Calculations on the second transition state for Ti–O bond breaking in TiO2 wet etching by aqueous F⁻ (cluster model Ti(OH)3-OTi(OH)3) (no further explicit waters, etchant at 1 mol/L, a path on which the metal first binds the new group; at this point: Ti-O breaks) with ωB97M-V/SMD//B3LYP-D4 yield a Ti-O Wiberg bond order (bond to the leaving group) of 0.08, an IAO net charge q(Ti) of the central atom of 1.54 e and an IAO atomic charge on the departing O atom of -0.79 e.

With ωB97M-V/SMD//B3LYP-D4, we obtain for the third transition state in the aqueous cleavage of the Ti-O bond of Ti(OH)3-OTi(OH)3 (a cluster model of TiO2) by HF2⁻ (1 further explicit water, etchant at 1 mol/L, a path on which the metal first binds the new group; at this point: Ti-O breaks) a Ti-O Wiberg bond order (bond to the leaving group) of 0.05, an IAO net charge q(Ti) of the central atom of 1.46 e and an IAO atomic charge on the departing O atom of -0.78 e.

Calculations on TS1 for Ti–O bond cleavage in Ti(OH)3-OTi(OH)3 (TiO2 cluster model) by aqueous HF2⁻ (6 further explicit waters, etchant at 1 mol/L, a path on which the metal first binds the new group; at this point: Ti-F forms) with ωB97M-V/SMD//B3LYP-D4 yield a Ti-O Wiberg bond order (bond to the leaving group) of 1, an IAO net charge q(Ti) of the central atom of 1.50 e, an IAO atomic charge on the departing O atom of -0.73 e and a Wiberg bond order (WBO) of the forming titanium–fluorine bond of 0.08.

Calculations on the TS1 structure for attack of H3PO4 on TiF3-OTi(OH)3 (a molecular model of TiO2) leading to Ti–O cleavage in water (3 further explicit waters, etchant at 1 mol/L, a path on which the metal first binds the new group; at this point: Ti-O forms) with ωB97M-V/SMD//B3LYP-D4 yield a Ti-O Wiberg bond order (bond to the leaving group) of 0.97, an IAO net charge q(Ti) of the central atom of 1.64 e, an IAO atomic charge on the departing O atom of -0.69 e and a Wiberg bond order (WBO) of the forming titanium–oxygen bond of 0.06.

Calculations on the first transition state in the aqueous cleavage of the Ti-O bond of TiF3-OSi(OH)3 (a cluster model of a silicate of Ti) by H3PO4 (3 further explicit waters, etchant at 1 mol/L, a path on which the metal first binds the new group; at this point: Ti-O forms) with ωB97M-V/SMD//B3LYP-D4 yield a Ti-O Wiberg bond order (bond to the leaving group) of 0.99, an IAO net charge q(Ti) of the central atom of 1.66 e, an IAO atomic charge on the departing O atom of -0.86 e and a Wiberg bond order (WBO) of the forming titanium–oxygen bond of 0.03.